Calculated properties

- CaIn2TiO6 in R3, no. 146: r²SCAN electron effective mass in the ab plane 0.47 mₑ, conduction-band effective mass along c 0.54 mₑ
- KSr2Cr2F11 in I4/mmm: r2SCAN+U electron effective mass in the ab plane 6.8 mₑ, conduction-band effective mass along c 2.9 mₑ
- RbIO2F2 in Pca21, no. 29: r²SCAN me*[100] 1.0 mₑ, conduction-band effective mass along c 1.6 mₑ, effective mass of electrons along the crystallographic b axis 4.7 mₑ
- SrLaAgTe3 in Cmcm, no. 63: r2SCAN+rVV10 me*[100] 0.43 mₑ, conduction-band effective mass along c 1.2 mₑ, effective mass of electrons along the crystallographic b axis 1.3 mₑ